Ga4 Mg2 Sn1 [P-1]
functional: DFT-r2SCAN
ΔE<sub>f</sub>: -0.02 eV atom⁻¹

Co6 Ti7 [R-3m]
functional: DFT-r2SCAN
ΔE<sub>f</sub>: -0.22 eV atom⁻¹